Simulation summary

gaseous AlBr3(SMe2), name: tribromo(dimethyl sulfide)aluminium; B2GP-PLYP-D3(BJ)//ωB97X-D3(BJ) (remark: not checked against measurements); IP_vert: 9.86 eV; adiabatic IP: 9.36 eV; adiabatic electron affinity (anion is a weakly bound complex of fragments): 1.22 eV; anion VDE (anion is a weakly bound complex of fragments): 4.89 eV
splitting of adsorbed H₂ into 2 hydrogen adatoms on the (101̄5) surface of ruthenium precovered with 2.4 ethylcyclopentadienyl ligands per square nanometer, 1.69 nm² cell; harmonic transition-state theory on optB88-vdW//rev-vdW-DF2 (remark: the same calculation in rev-vdW-DF2 missed its lab check on clean surfaces' barriers); log10 of the reverse rate constant in s⁻¹ at 300 °C, per site at unit coverages: 7.1; log10(reaction probability per collision from the gas) at 300 °C, site blocking by the layer ignored: -0.4
Si-terminated hexagonal MoSi₂(101̄1) with an adsorbed layer of C₆H₆, 1.78 nm² cell; RPBE//rev-vdW-DF2 (remark: not checked against measurements); adsorption energy per adsorbate averaged over the adlayer, 3.9 per square nanometre, negative if bound: 0.32 eV
hydroxylated m-ZrO₂(1̄11) at a bridging OH coverage of 4.5 nm⁻², O atom (in C3H5O2; bonded to C; accepting 2 H bonds from O) of reacted EtCOOH (split into C3H5O2 (on Zr) and H (on O)), coverage 0.75 per nm²; r2SCAN+rVV10 (remark: other products may be lower); O–C bond length: 1.25 angstrom; shortest H-bond length H···A (accepted from O): 1.58 angstrom; perpendicular height above the outermost heavy atom of the adsorbate-free substrate: 1.5 angstrom
gadolinium-doped HfO₂, monoclinic P21/c polymorph, 12.5% cation-site substitution, 3.12% of O sites vacant as compensation, clamped to the polar phase's (001) plane at -2% biaxial strain, in its own lowest orientation, one quasi-random Hf28Gd4O62 cell; LDA (remark: not checked against measurements); orientationally averaged static dielectric constant, clamped cell: 16.7; strain-clamped static relative permittivity normal to the film, longest cell axis out of plane and unique twofold axis in plane: 14.9; ⟨ε_∞⟩: 4.92; ε_min^S (static, smallest principal value): 14.7; ε_2^S (static, ε_1^S ≤ ε_2^S ≤ ε_3^S, principal values): 17.3; largest principal static ε_r at constant strain: 18.2
bare TiN(100) slab, reaction [C4H7O]* + Mo(NtBu)2(NMe2)2 → NMe2* + [C4H7O]Mo(NtBu)2(NMe2)* (Mo(NtBu)2(NMe2)2 = bis(tert-butylimido)bis(dimethylamido)molybdenum) at a full inhibitor layer of butanal (bound by butanal → C4H7O* + ½ H2; 5.6 per nm²), 1.78 nm² cell, gas at 10 Pa; transition-state theory on optB88-vdW//r2SCAN+rVV10 (remark: not checked against measurements; from a constrained structure, not a true saddle; its electronic state is in doubt; with estimated vibrations); log k (base 10, k in s⁻¹) for the surface reaction from the adsorbed state at 250 °C: -49.7
the Σ9 (114)[1-10] symmetric tilt grain boundary in rock-salt HfN; RPBE (remark: not checked against measurements); specific grain boundary energy: 1.562 J m⁻²
neutral Ta atom interacting with a neutral Bi atom in vacuum, lowest electronic state found, relative to the separate atoms; scalar-relativistic MP2 (remark: not checked against measurements; lacks spin-orbit coupling, which matters here); E_int at R = 2 Å: 2.148 eV; E_int at R = 2.2 Å: -1.611 eV; E_int at R = 2.4 Å: -2.827 eV
Cl-covered Re(0001) (1.0 Cl atoms per nm² on the terrace), etch step *ReCl2 + *Cl → ReCl3(g) (the Re is an adatom, and takes Cl from the terrace), 1.05 nm² cell; rev-vdW-DF2//r2SCAN+rVV10 (remark: not checked against measurements); energy change of the surface reaction up to the adsorbed products, without desorption: 1.03 eV
diamond cubic Si (Fd3̄m, No. 227), (Oᵢ–Al_Si) defect complex, charge +1, C2v symmetry, local vibrational mode: the 3rd highest of 3; PBEsol at r2SCAN's lattice; ω_harm (64-site cell, 1 k-point): 540 cm^-1
M-phase (P21/c) Hf₀.₅Zr₀.₅O₂ (100) film with 6 layers of metal ions and vacuum on both sides, Hf and Zr in alternate planes, in-plane lattice relaxed, with areas as cut, bare; one-shot HSE06 on r2SCAN+rVV10 orbitals and geometries (remark: not checked against measurements; the k-mesh can miss a band edge); χ (bulk CBM, two-surface average): 3.12 eV
Nb₇Ru₆B₈ (P6/m, No. 175), r2SCAN structure; r2SCAN + Boltzmann transport with a constant relaxation time (remark: this method missed its lab check on Hall coefficients for a constant mean free path; a component's sign depends on the scattering that is assumed; so anisotropic that a polycrystal's value can lie far from the mean); ordinary R_H at 295 K (H ∥ a, low-field limit, negative if electron-like): -1.79 ×10⁻¹⁰ m³/C; low-field ordinary Hall coefficient R_H at 295 K for B ∥ c: -42.3 ×10⁻¹⁰ m³/C; 295 K ordinary Hall coeff. (low field, avg. over directions, − for electrons, + for holes): -15.3 ×10⁻¹⁰ m³/C